When an O atom (bonded to 1 In, 1 Ga and 1 Zn; 2.64 Å from the defect) at interstitial H (charge -1; as H on metal; nearest metals Zn at 1.7 Å, Zn at 1.9 Å, In at 2.2 Å, Ga at 2.7 Å and Ga at 3.1 Å) in a-InGaZnO$_{4}$ (cooling rate 3 K/ps) is calculated with r²SCAN (remark: such values missed their lab check; a learned potential made the glass; usually not the lowest form at this charge; includes a lasting rearrangement of the glass), the quadrupole coupling C_Q of ¹⁷O is 5.37 MHz and the field-gradient asymmetry η is 0.28.